Crystal	Space group	System	Functional	Remark	Result
MoC	P-6m2, hexagonal	In interstitial migration	PBEsol on r²SCAN geometries	not checked against measurements	migration barrier (within the (001) plane) 2.36 eV; upper bound on the migration barrier (in all three dimensions) 4.25 eV; solution energy at the highest saddle (against bulk In) 14.20 eV; energy of the true interstitial above the lowest form, where it takes a host atom's site 2.03 eV; migration barrier as a true interstitial, never resting on a host atom's site 3.60 eV
α-cristobalite SiO2(101) slab bearing 4.9 single silanols (≡Si-OH) per square nanometer of surface	-	band of the antisymmetric N-C stretch of CH3 bonded to N (mixed with the rock of CH3 bonded to N; 2 modes per cell) at the reacting site after the step O-SiMe3* + SiH(NMe2)3 → O-SiH(NMe2)2* + SiMe3(NMe2) (earlier: SiMe3(NMe2) binds at O-H and loses NMe2 as HNMe2), 1.6 nm² surface cell	r²SCAN+rVV10	such values missed their lab check in r2SCAN+rVV10; the product may have lower forms	harmonic wavenumber (intensity-weighted mean) 1191 cm-1; harmonic wavenumber with D in place of H 1186 cm-1
alpha-Al2O3	R-3c, rhombohedral	Mg–Mg complex (MgAl–MgAl), charge 0, spin 1, about Ci symmetry, nucleus: Al with 6 O at 1.83 to 2.01 Å, 1.84 Å from the atom with the most spin, mean of 2 alike	r²SCAN on HSE06 geometries	the isotropic part lacks core polarization	isotropic ²⁷Al hyperfine coupling a -10.9 MHz; axial ²⁷Al hyperfine coupling b (A∥ = a + 2b) 0.41 MHz
In_Hf defect near the interface between amorphous HfO2 and the amorphous In3GaZn2O8 beneath it	-	in a-HfO2 at 1.2 Å from interface 1, site with 6 bonds to O, EF set at the a-In3GaZn2O8 valence-band edge, against tetragonal In and hcp Hf phases	HSE06	one site in one model; a hybrid's energy for a metal is a doubtful reference; not checked against measurements	formation energy (charge 0) 8.23 eV; formation energy (charge -1) 7.97 eV
amorphous InZnO_x (In/Zn = 1/2)	-	In atom (bonded to 6 O; 3.63 Å from the defect) at two interstitial H from a split H2 (charge 0; as one H on metal and a hydroxyl; the metals nearest to either H are Zn at 1.6 Å, Zn at 2.4 Å, Zn at 2.4 Å, Zn at 2.5 Å and In at 2.6 Å)	LAK on r²SCAN geometries	such values missed their lab check, which had only other elements; a learned potential made the glass	quadrupole coupling C_Q of ¹¹⁵In 199 MHz
Ta(110) slab, initially bare, with O surface coverage of 1.1 atoms per square nanometre	-	0.92 nm² supercell	r²SCAN+rVV10	this method missed its lab check on level shifts	work function 4.80 eV; change in work function from the unmodified surface -0.15 eV
gas-phase formation of BCl2OCH2CH3 and HCl from BCl3 and CH3CH2OH by protonolysis	-	-	ωB97M-V//ωB97X-D3(BJ)	-	Eckart tunneling factor at the highest transition state (100 °C) 2; Eckart tunneling factor at the highest transition state (200 °C) 1.5; Eckart tunneling factor at the highest transition state (300 °C) 1.3; Eckart tunneling factor at the highest transition state (400 °C) 1.2
GeF3-NH2 + HCl reaction in water (Ge–N cleavage, cluster model of an oxidized Ge nitride surface)	-	with 3 extra water molecules treated explicitly, 1 mol L⁻¹ preassembled etchant, via an associative pathway	ωB97M-V/C-PCM//B3LYP-D4	this method missed its lab check	Gibbs energy barrier at 25 °C (largest rise from the reactants or any minimum reached first) 90.2 kJ/mol; log10 of the Eyring rate per bond in s⁻¹ (25 °C, 1 mol/L of preassociated etchant) -3.0
α-quartz GeO2	P3_121, trigonal	Hf atom occupying a Ge lattice site (HfGe), charge +1, spin 1/2, about C1 symmetry, nucleus: O with 2 Ge at 1.75 Å, 2.91 Å from the atom with the most spin	PBEsol on HSE06 geometries	-	isotropic ¹⁷O hyperfine coupling a -6.40 MHz; axial ¹⁷O hyperfine coupling b (A∥ = a + 2b) -8.06 MHz; quadrupole coupling eQVzz/h of ¹⁷O -6.81 MHz; net spin on the atom (in its Voronoi cell) 0.051 electrons
Ag(111) slab, initially bare, with H surface coverage of 6.9 atoms per square nanometre	-	removal of one surface atom as Ag(g), 0.86 nm² supercell	rev-vdW-DF2//r²SCAN+rVV10	not checked against measurements; an upper bound	removal energy (at the easiest site found, with any ligands taken from the surface) 3.44 eV
wurtzite GaN	-	vacancy–Sc complex (VGa–ScGa), charge -1, spin 1, about Cs symmetry, nucleus: N with 3 Ga at 1.92 to 1.93 Å, with the most spin, mean of 2 alike	PBEsol on HSE06 geometries	-	isotropic ¹⁴N hyperfine coupling a 12.4 MHz; axial ¹⁴N hyperfine coupling b (A∥ = a + 2b) 14.8 MHz; quadrupole coupling eQVzz/h of ¹⁴N 2.47 MHz; net spin on the atom (in its Voronoi cell) 0.657 electrons
gas-phase protolysis Ta((CH3)3CN)(N(CH3)2)3 + (CH3)3CNH2 → Ta((CH3)3CNH)((CH3)3CN)(N(CH3)2)2 + HN(CH3)2	-	-	transition-state theory with Eckart tunneling on ωB97M-V//ωB97X-D3(BJ)	this method missed its lab check on rates	log10 of the rate constant in cm³ molecule⁻¹ s⁻¹ (100 °C, high-pressure limit) -17.8; log10 of the rate constant in cm³ molecule⁻¹ s⁻¹ (200 °C, high-pressure limit) -17.5; log10 of the rate constant in cm³ molecule⁻¹ s⁻¹ (300 °C, high-pressure limit) -17.3; log10 of the rate constant in cm³ molecule⁻¹ s⁻¹ (400 °C, high-pressure limit) -17.1
fluorinated monoclinic ZrO2(-111), with 18.0 F per nm²	-	reaction Zr* + 4 F* + 4 CH3OH(g) → Zr vacancy + Zr(OCH3)4(g) + 4 HF(g) at a top Zr atom (originally bonded to 6 F; already out on the surface, 6.4 Å from its lattice site), in a rebuilt form of the surface, 1.33 nm² cell	rev-vdW-DF2//r²SCAN+rVV10	r2SCAN+rVV10 missed its lab check on which materials etch; the surface has many rebuilt forms, and lower ones may exist; the surface is metastable, as it has a lower form	overall reaction energy per atom removed 3.82 eV
the gas-phase protolysis Al(OH)2Cl + H2O → Al(OH)3 + HCl	-	-	r²SCAN-D4//ωB97X-D3(BJ)	-	reaction enthalpy at 298 K 21.5 kJ/mol
Ca-substituted wurtzite Zn0.67Mg0.33O (16.7% cation-site substitution)	-	σ = 0, Zn24Mg16Ca8O48 SQS (one configuration), homogeneous P reversal, wurtzite → h-BN-like → inverted wurtzite	LDA	not checked against measurements	energy of the reversed state relative to the start, with the dopants left in place -4.1 meV per formula unit; spontaneous polarization (half the charge switched along c) 72.6 μC/cm²
Zn adatom on a free-standing 1T-TiS2 monolayer containing a single top-layer S vacancy	-	adsorbed from above, 47-atom sheet supercell	r²SCAN+rVV10	-	work function (on the atom's side) 5.46 eV
monoclinic HfO2	P21/c	La on Hf's site next to Sc on Hf's site, charge -1, spin 1/2, about C1 symmetry, nucleus: Sc with 7 O at 2.03 to 2.63 Å, part of the defect, 2.04 Å from the atom with the most spin	PBEsol on HSE06 geometries	not checked against measurements; this charge is never the stable one	quadrupole coupling eQVzz/h of ⁴⁵Sc 13.2 MHz
Cu diffusion along the coincidence interface of Ru(0001) with Ta-terminated WC-type TaN(0001)	-	16:13 surface unit cells, twist angle 13.9°, in-plane strain in TaN of 2.2% and 2.2%	PBEsol	the same calculation in r2SCAN missed its lab check; an idealized interface; metastable, as the host can rebuild around the defect	segregation energy from its most stable site in bulk Ru (negative if bound) -0.75 eV
orthorhombic Sb2S3	-	Au atom occupying a Sb lattice site (AuSb), at the 4c position, 6 × S at ⟨d⟩ = 2.84 Å	r²SCAN+rVV10	-	distance from the Au atom to its nearest neighbour, S (charge +2) 2.37 Å; displacement of the Au atom from the lattice site (charge +2) 1.01 Å; distance from the Au atom to its nearest neighbour, S (charge 0) 2.37 Å; displacement of the Au atom from the lattice site (charge 0) 0.91 Å; distance from the Au atom to its nearest neighbour, S (charge -2) 2.35 Å; displacement of the Au atom from the lattice site (charge -2) 1.51 Å
pristine In0.5Ga0.5As(110)	-	N atom (bonded to 2 C, and to Ga of the surface) of intact adsorbed pyridine, surface concentration Γ = 0.69 nm⁻²	HSE06 ΔSCF on r²SCAN+rVV10 geometries	its lab check passed, but had no case like this; the alloy is an ordered stand-in; less sure, as electrons probably drifted into a level that the hole pulls down	core-level N 1s binding energy (from the vacuum level of the adsorbate-free surface, calibrated to one measured line) 404.85 eV
amorphous InZnO_x (In/Zn = 5/1)	-	O atom (bonded to 2 In and 2 Zn at 1.97 to 2.34 Å), quenched, defect-free, sample ID 4	HSE06 on r²SCAN geometries	such values missed their lab check; a learned potential made the glass	quadrupole coupling C_Q of ¹⁷O 2.50 MHz
BN	F-43m	C on N's site next to C on N's site, charge +1, spin 1/2, about C2v symmetry, nucleus: B with 3 N at 1.51 to 1.53 Å, 1.93 Å from the atom with the most spin, mean of 2 alike	PBEsol on HSE06 geometries	-	isotropic ¹¹B hyperfine coupling a 0.17 MHz; axial ¹¹B hyperfine coupling b (A∥ = a + 2b) 2.20 MHz; quadrupole coupling eQVzz/h of ¹¹B 2.07 MHz; net spin on the atom (in its Voronoi cell) 0.021 electrons
amorphous In-Ga-Zn-O (In:Ga:Zn = 1:1:4)	-	H atom (of a hydroxyl; nearest O at 0.968 and 2.73 Å; its O has Zn at 2.05 Å (which has 4 O), Zn at 2.08 Å (4 O), In at 2.48 Å (5 O)) at an O vacancy holding two H (charge +2; as one H on metal and a hydroxyl; the missing O was bonded to 1 In, 1 Ga and 2 Zn; nearest metals Ga at 1.9 Å, Zn at 2.0 Å, In at 2.6 Å, Ga at 3.3 Å and Zn at 3.5 Å)	HSE06 on r²SCAN geometries	such values missed their lab check, which had only other elements; a learned potential made the glass; the structure isn't a minimum in HSE06	quadrupole coupling C_Q of ²H 0.302 MHz; field-gradient asymmetry η 0.04
H3PO4-mediated Sn–O bond scission in aqueous Sn(CH3)2(OH)-OSn(OH)2CH3 (a molecular model of a tin-oxo photoresist)	-	1 M etchant, 3 more waters treated explicitly, bond from the metal to the incoming group forms first	r²SCAN-D4/SMD//B3LYP-D4	this method missed its lab check; rough, as its top isn't a saddle; the metal has fewer neighbors than in many solids, so may react far more easily than its film; the metal may hold too few waters; ωB97M-V's barriers on metals are below measured ones; forms with a further bridge, which can be much lower, were left out	Gibbs energy barrier at 25 °C (largest rise from the reactants or any minimum reached first) 27.4 kJ/mol; log10 of the Eyring rate per bond in s⁻¹ (25 °C, 1 mol/L of etchant) 8.0
amorphous In-Ga-Zn-O (In:Ga:Zn = 1:3:6)	-	O atom (bonded to 1 In and 3 Zn; 3.08 Å from the defect) at an O vacancy with one H 3.6 Å away (charge -1; as H on metal; the missing O was bonded to 4 Zn; the metals nearest to the vacant site are Zn at 1.6 Å, In at 1.6 Å, Zn at 1.9 Å, Zn at 3.3 Å and Zn at 3.5 Å)	r2SCAN	such values missed their lab check; a learned potential made the glass; metals trap two of the electrons, and in HSE06 such forms are almost never as stable as charge +1; the sign means little, as η is near 1	quadrupole coupling C_Q of ¹⁷O 1.24 MHz; field-gradient asymmetry η 0.99
gaseous In(OiPr)2	-	name: diisopropoxoindium	G0W0@ωB97X-D3(BJ)//ωB97X-D3(BJ)	not checked against measurements	binding energy of occupied level 1 (counted from the highest, with levels of like energy grouped) 8.0 eV; binding energy of occupied level 2 (counted from the highest, with levels of like energy grouped) 9.5 eV; binding energy of occupied level 3 (counted from the highest, with levels of like energy grouped) 9.5 eV; binding energy of occupied level 4 (counted from the highest, with levels of like energy grouped) 9.9 eV; binding energy of occupied level 5 (counted from the highest, with levels of like energy grouped) 10.2 eV; binding energy of occupied level 6 (counted from the highest, with levels of like energy grouped) 10.4 eV
V_O near the amorphous-Al2O3/ZnO(11-20) interface	-	5.3 Å from interface 2 in a-Al2O3, coordinated by 3 Al	HSE06	one site in one model; one charge is only metastable; a nearby site is lower; a lower state of another sort isn't counted; not converged with the cell's size; a lower structure may be missing; this method missed its lab check; includes rebonding	mass-weighted displacement ΔQ between the charge states (+2/0) 17.1 amu^½ Å
4H-SiC	-	C–Mg complex (C_i–Mg_Si), 4H host, defect with charge -1 and Cs point-group symmetry	r2SCAN	-	bond length C-C (at the defect) 1.278 Å; net spin moment 1 μB
transfer of one hydrogen atom from BH3* to the surface, leaving BH2*, on Mo(110) initially covered with 2.3 Cp rings/nm²	-	supercell area of 1.75 nm²	rev-vdW-DF2	the barrier may be too high, as the path starts above the reactants' lowest state	B-H distance in the transition state (breaking bond) 1.85 Å; magnitude of the transition state's imaginary frequency (rigid slab) 613 cm-1; net Bader charge on the adsorbate in the transition state -0.94 e; zero-point correction to the forward barrier -0.09 eV
beta-Ga2O3	C2/m, monoclinic	Os atom occupying a Ga lattice site (OsGa), charge +1, spin 1, on the Ga site with 6 O at a mean 2.00 Å, about Cs symmetry, nucleus: Ga with 4 O at 1.82 to 1.88 Å, 3.38 Å from the atom with the most spin, mean of 2 alike	PBEsol on HSE06 geometries	the isotropic part lacks core polarization	isotropic ⁶⁹Ga hyperfine coupling a 26.0 MHz; axial ⁶⁹Ga hyperfine coupling b (A∥ = a + 2b) 1.96 MHz
bare C54-TiSi2(001)	-	C atom (in C6H18N3Ti; bonded to 3 H and N; 2.9 Å above the adsorbate-free surface's top heavy atom) of reacted TiCp(NMe2)3 (split into C6H18N3Ti (on Si and Ti) and C5H5 (on Ti)), coverage 0.64 per nm²	PBEsol ΔSCF on r²SCAN+rVV10 geometries	not checked against measurements; the thin slab distorts; the surface is metastable, as it has a lower form; other products may be lower	core-level C 1s binding-energy shift (relative to C bonded to 3 H and N in gaseous TiCp(NMe2)3, after adding the adsorbate-free surface's work function) -0.91 eV
first intermediate in the wet F⁻ etch of SiGeSn, cleaving the Si-Sn bond of the cluster model SiH2(OH)-SnH3 in aqueous solution	-	3 further explicit waters, etchant at 1 mol/L, associative path; at this point: adduct	B3LYP-D4/C-PCM	-	Si-Sn distance (bond to the leaving group) 2.606 Å; Si-F distance (new bond) 1.841 Å; angle between the new bond and the bond to the leaving group 86 degrees